First-principles data

the oxygen vacancy near the interface of nitridation-treated SiO2 on the polar surfaces of 4H-SiC (0.4 Å into the amorphous SiO2 from interface 1, the Si face, (0001), of 4H-SiC against nitrided SiO2, total charge 0, reaction: Si-Si + HCl → Si-Cl + H-Si) was studied in r2SCAN+rVV10 + transition-state theory with a kT/h prefactor (remark: one path at one site in one model; may include a change elsewhere in the stack; not checked against measurements), where its log10 of the ZPE-corrected forward rate constant in s⁻¹ at 125 °C equals 5.1, its log10 of the ZPE-corrected forward rate constant in s⁻¹ at 400 °C equals 8.5, its log10 of the ZPE-corrected reverse rate constant in s⁻¹ at 125 °C equals -7.9 and its log10 of the ZPE-corrected reverse rate constant in s⁻¹ at 400 °C equals 0.8.
Within r2SCAN + transition-state theory with a kT/h prefactor, a near-interface Si-N bond in nitrided SiO2 on Si(001) (1.5 Å into the amorphous SiO2 from interface 1, total charge 0, reaction: Si-N + NH3 → Si-NH2 + H-N) (remark: one path at one site in one model; the bonds that change differ from those named; not checked against measurements) is found to have a log10 of the ZPE-corrected forward rate constant in s⁻¹ at 125 °C of 3.8, a log10 of the ZPE-corrected forward rate constant in s⁻¹ at 400 °C of 7.7, a log10 of the ZPE-corrected reverse rate constant in s⁻¹ at 125 °C of 8.9 and a log10 of the ZPE-corrected reverse rate constant in s⁻¹ at 400 °C of 10.8.
an intact Si–O bond close to the interface of SiO2 on Si0.75Ge0.25(001) strained to the Si lattice (0.8 Å into the amorphous SiO2 from interface 1, total charge 0, reaction: among the atoms of Si-O + HCl, a step that breaks Cl-H and forms Si-Cl and O-H) was studied in r2SCAN + transition-state theory with a kT/h prefactor (remark: one path at one site in one model; a more direct path may be much lower; not checked against measurements), where its log10 of the ZPE-corrected forward rate constant in s⁻¹ at 125 °C equals -5.0 and its log10 of the ZPE-corrected forward rate constant in s⁻¹ at 400 °C equals 2.6.
Within r2SCAN + transition-state theory with a kT/h prefactor, oxygen vacancy near the a-La2O3/a-SiO2 interface (5.9 Å into the amorphous SiO2 from interface 1, total charge 0, reaction: Si-Si + H2O → Si-OH + H-Si) (remark: one path at one site in one model; not checked against measurements) is found to have a log10 of the ZPE-corrected forward rate constant in s⁻¹ at 125 °C of 0.7, a log10 of the ZPE-corrected forward rate constant in s⁻¹ at 400 °C of 5.9, a log10 of the ZPE-corrected reverse rate constant in s⁻¹ at 125 °C of -15.9 and a log10 of the ZPE-corrected reverse rate constant in s⁻¹ at 400 °C of -3.9.